Calculated properties

Crystal; Symmetry; System; Method; Remark; Result
Sr₃Sn₂O₇; Cmcm, orthorhombic; As at the O position (AsO) (site 1 of 4), 1-in-28 replacement; PBEsol+D3(BJ); doubtful: it includes the strain energy of another functional's geometry; ΔE_sub 6.93 eV
W5Mo4; I4/mmm; (100) surface, 14.1 Å film; DFT (PBEsol); -; near-Fermi-level density of states (DOS, window half-width ≈ 0.2 eV) 0.820 states/eV per atom
SrRhNiGa₂; I4̄m2, tetragonal; neutral C interstitial (Cᵢ), 25-atom supercell, elemental reference states; SOGGA; doubtful: it includes the strain energy of another functional's geometry; ΔE_f 1.90 eV
Sc₃Au₂AlZn₃; Cm, monoclinic; -; HISS+SOC; -; calculated VBM–CBM gap 0.00 eV
Sc6ReO12; R-3; -; r2SCAN meta-GGA; -; cell volume per atom 11.3 Å³/atom
La6Rh11PtGa3As9; C222; -; r2SCAN meta-GGA; -; "a 6.063 Å; lattice parameter b 18.05 Å; lattice parameter c 10.18 Å"
LaCu2Sb2S2O4; I4/mmm; neutral Cu vacancy, 44-atom cell; HSEsol; -; near-Fermi-level density of states (DOS, window half-width ≈ 0.4 eV) 0.230 states/eV per atom
TiPd₃Zn₂; P4/mmm, tetragonal; -; DFT-LDA; -; net magnetization 0.00 μB per atom
ZrGe₂Si₃N₈; Imm2, orthorhombic; C at the N position (CN) (next to 1 Ge and 3 Si), 1-in-16 replacement; vdW-DF-cx; -; "net spin magnetic moment per cell 0.970 μ_B; largest local magnetic moment (spin contribution) 0.436 μ_B"
InSnBi; P3m1, trigonal; -; r2SCAN meta-GGA; -; near-Fermi-level density of states (DOS, window half-width ≈ 0.4 eV) 0.439 states/eV per atom
Ba₂GaSnAs; P2₁/m, monoclinic; (100) facet, film thickness 22.6 Å; HSE12s+SOC; -; calculated direct band gap 0.528 eV
NbRu3Co2Al4; P4mm; -; DFT (PBEsol); -; formation energy from the elements -0.55 eV/atom
Ti₄NbAl₁₁; P4mm, tetragonal; -; r2SCAN meta-GGA; -; "a 3.907 Å; lattice parameter c 16.50 Å"
Hf₂Zr₂NbN₅; I4mm, tetragonal; (110) facet, film thickness 6.7 Å; MACE-MPA-0 (machine-learned potential); -; E_surf 1.35 J/m^2
MgYPdAg; F4̄3m, cubic; (110) facet, film thickness 21.6 Å; HSE06 hybrid DFT; -; WF 3.30 eV
AlB2-type ZrB2; P6/mmm; Na substituting for Zr, 25% Na; WC; -; near-Fermi-level density of states (DOS, window half-width ≈ 0.4 eV) 0.241 states/eV per atom
Cu2RhSe4; P2/m; neutral Se vacancy (next to 2 Cu and 2 Rh), 28-atom cell; r²SCAN+D3(BJ); -; near-Fermi-level density of states (DOS, window half-width ≈ 0.4 eV) 0.411 states/eV per atom
Sr₃Cr₂O₈; R3̄m, rhombohedral; -; r²SCAN+rVV10; -; "near-Fermi-level density of states (DOS, window half-width ≈ 0.4 eV) 0.379 states/eV per atom; spin polarization ratio near the Fermi energy 100 %"
BaAuGa2; Cmcm; -; HSE06 hybrid DFT; -; near-Fermi-level density of states (DOS, window half-width ≈ 0.2 eV) 0.386 states/eV per atom
Ta₂WCo₉; P3̄m1, trigonal; (0001) facet, film thickness 6.2 Å; r2SCAN meta-GGA; -; net magnetization 0.52 μB per atom
CuAsSe; Pnma, orthorhombic; neutral Se monovacancy (VSe), 24-atom supercell, elemental reference states; r2SCAN meta-GGA; -; ΔE_f 2.05 eV
Ca4Mg3; R-3; (11-20) surface, 14.9 Å film; DFT-LDA; -; near-Fermi-level density of states (DOS, window half-width ≈ 0.2 eV) 1.049 states/eV per atom
Mg₄Pd₂Sn₅; P2/m, monoclinic; neutral Mg monovacancy (VMg) (next to 4 Pd), 33-atom supercell, elemental reference states; HSE06 hybrid DFT; doubtful: it includes the strain energy of another functional's geometry; ΔE_f 1.64 eV
Ni2SiO4; Fd-3m; Be substituting for Ni, 12.5% Be; r2SCAN meta-GGA; -; "calculated maximum gap around the Fermi energy 2.341 eV; calculated E_gap (HOMO-LUMO) 2.341 eV"
Ta₂Pd₉Te; P4/mmm, tetragonal; Nb at the Ta position (NbTa), 1-in-4 replacement; HSE06 hybrid DFT; -; ΔE_sub 0.31 eV
LaPtGe3; I4mm; -; HISS; -; near-Fermi-level density of states (DOS, window half-width ≈ 0.2 eV) 0.200 states/eV per atom
Mn₂Fe₃Co₂; -; (110) surface slab, about 11 Å thick, orientation given in the ordered crystal's axes, with palladium in place of the outermost cobalt; DFT (PBEsol); -; "near-Fermi-level density of states (DOS, window half-width ≈ 0.2 eV) 1.324 states/eV per atom; spin polarization ratio near the Fermi energy 0.19 %; largest local magnetic moment (spin contribution) 2.644 μ_B"
Zr₄SnSe₁₀; -; Sc at the Zr position (ScZr) (site 1 of 2) in a sheet, doped with 12.5% scandium; HSE06 hybrid DFT; doubtful: the k-mesh, or the interpolation on it, may be too coarse; WF 6.34 eV
B₄PAs₂Sb; Cm, monoclinic; (010) facet, film thickness 8.5 Å; r2SCAN meta-GGA; -; E_vac − E_CBM 4.74 eV
HfFe₂Al; P4/mmm, tetragonal; neutral Hf antisite on the Al site (HfAl), 32 atoms per supercell; DFT (PBEsol); doubtful: two programs disagree under PBEsol; net spin magnetic moment per cell 3.959 μ_B
La₃AgN; Cmcm, orthorhombic; neutral N self-interstitial (Nᵢ), 30 atoms per supercell; r2SCAN meta-GGA; -; near-Fermi-level density of states (DOS, window half-width ≈ 0.4 eV) 0.821 states/eV per atom
YMn₄Al₈; I4/mmm, tetragonal; neutral Mn monovacancy (VMn), 26-atom supercell, elemental reference states; r2SCAN meta-GGA; -; ΔE_f 1.62 eV